{"compound": "reaction Mo(N(CH3)2)2* + O* → Mo(CH3NCH2)(N(CH3)2)* + OH* on Mo(321)", "method": "optB88-vdW//rev-vdW-DF2", "remark": "the same calculation in rev-vdW-DF2 missed its lab check", "barrier height from the separately adsorbed reactants [eV]": 1.18}
{"compound": "the reaction BF* + H* → HF* + B* on Rh(111)", "method": "r2SCAN+rVV10//rev-vdW-DF2", "remark": "the same calculation in rev-vdW-DF2 missed its lab check; the slab's lower magnetic state isn't used", "barrier height from the separately adsorbed reactants [eV]": 2.57}
{"compound": "reaction Ru(cod)(CO)3* + O* → Ru(cyclo[CCH2CH2CHCHCH2CH2CH])(CO)3* + OH* on Ru(0001)", "system": "cod: 1,5-cyclooctadiene", "method": "optB88-vdW//rev-vdW-DF2", "remark": "the same calculation in rev-vdW-DF2 missed its lab check; a ligand is bound by another atom than usual; only an estimate, as no saddle converged", "barrier height from the separately adsorbed reactants [eV]": 2.03}
{"compound": "the reaction IrH(CO)3* + H* → Ir(CO)3* + H2* on Ir(111)", "method": "rev-vdW-DF2", "remark": "this method missed its lab check; a lower path, on which other bonds change too, may exist", "barrier height from the separately adsorbed reactants [eV]": 0.98}
{"compound": "reaction Sc(Cp)* + H* → Sc* + CpH* on Al/Sc-terminated Al3Sc(111)", "method": "rev-vdW-DF2", "remark": "this method missed its lab check; the saddle is only one stage's, and another may be higher; DFT didn't follow the whole path", "barrier height from the separately adsorbed reactants [eV]": 2.73}
{"compound": "bimolecular step Ta(CH3CH(CH2)CH3)(CH3)3Cl_ads + H_ads → Ta(CH3)3Cl_ads + CH3CH(CH3)CH3_ads on the Al-terminated Al3Ta(110) slab", "method": "r2SCAN+rVV10//rev-vdW-DF2", "remark": "the same calculation in rev-vdW-DF2 missed its lab check; a lower minimum lies just before the saddle", "barrier height from the separately adsorbed reactants [eV]": 0.62}
{"compound": "reaction TiBr4* + SiH3* → TiBr3* + SiH3Br* on Si-terminated TiSi(210) (axes b < c < a)", "method": "optB88-vdW//rev-vdW-DF2", "remark": "the same calculation in rev-vdW-DF2 missed its lab check; a lower minimum lies just before the saddle", "barrier height from the separately adsorbed reactants [eV]": 0.70}
{"compound": "formation of adsorbed HCl from RhCl* and H*, leaving Rh*, on Al/Rh-terminated RhAl(110)", "method": "rev-vdW-DF2", "remark": "this method missed its lab check", "barrier height from the separately adsorbed reactants [eV]": 1.50}
{"compound": "reaction H2* + Br* → HBr* + H* on Si/Ti-terminated C54-TiSi2(131) (axes a < b < c)", "method": "rev-vdW-DF2", "remark": "this method missed its lab check; DFT didn't follow the whole path; the top lies below the separated reactants or products", "barrier height from the separately adsorbed reactants [eV]": 1.66}
{"compound": "surface step TaBr* + H* → Ta* + HBr* over Si-terminated TaSi2(10-12)", "method": "rev-vdW-DF2", "remark": "this method missed its lab check; the saddle is mainly another motion than the bond's breaking", "barrier height from the separately adsorbed reactants [eV]": 2.78}
{"compound": "reaction Cu(iPr-amd)* + O* → Cu* + CH3CH(CH3)NC(CH3)(O)NCH(CH3)CH3* on Cu(111)", "system": "iPr-amd: N,N'-diisopropylacetamidinate", "method": "rev-vdW-DF2", "remark": "this method missed its lab check", "barrier height from the separately adsorbed reactants [eV]": 1.64}